Simulation summary

| Crystal | System | Theory | Remark | Result |
|---|---|---|---|---|
| Si0.5Ge0.5 grown pseudomorphically on Si(001) | Ge atom (bonded to 1 Si at 2.42 Å and 2 Ge at 2.48 to 2.53 Å; 2.0 Å from the defect's centre; 1.8 Å into the Si0.5Ge0.5 from the interface) at a Si vacancy (charge -2; 0.7 Å into the Si0.5Ge0.5 from the interface) in a stack | HSE06 ΔSCF | atoms' shifts narrowly missed their lab check; one small model of the interface; not converged with the cell's size | Ge 2p core-level shift relative to the same atom in the defect-free structure -1.06 eV |
| germanium | Ga–vacancy pair, at the measured lattice, charge -1, atom: Ge with 1 Ga at 2.42 Å and 3 Ge at 2.44 to 2.47 Å, 2.4 Å from the defect | HSE06 ΔSCF on r2SCAN geometries | such values missed their lab check; the ground state's spin is unsure; one k-point can split like atoms by about 0.3 eV | ΔEB(Ge 2p) relative to the perfect crystal -0.42 eV |
| GeO2-covered Ge(111) | Ge atom (bonded to 3 Ge at 2.48 to 2.50 Å; 0.0 Å from the defect's centre; 0.5 Å into the Ge from the interface) at a Ge dangling bond (backed by three Ge) (charge -1; 0.5 Å into the Ge from the interface) in a stack | PBEsol ΔSCF on HSE06 geometries | atoms' shifts narrowly missed their lab check; one small model of the interface | Ge 2p core-level shift relative to the same atom in the defect-free structure -0.87 eV; initial-state term of ΔEB(Ge 2p) relative to the same atom in the defect-free model -0.76 eV; Ge 2p ΔBE, final-state part (with defect minus without, same atom) -0.11 eV |
| SiO2 on strain-free, (001)-oriented Si0.75Ge0.25 | Ge atom (bonded to 3 Si at 2.38 to 2.48 Å; 0.0 Å from the defect's centre; 0.4 Å into the Si0.75Ge0.25 from the interface) at a Ge dangling bond (backed by three Si) (charge -1; 0.4 Å into the Si0.75Ge0.25 from the interface) in a stack | r2SCAN ΔSCF on HSE06 geometries | atoms' shifts narrowly missed their lab check; one small model of the interface; the alloy is an ordered stand-in | Ge 2p core-level shift relative to the same atom in the defect-free structure -1.57 eV |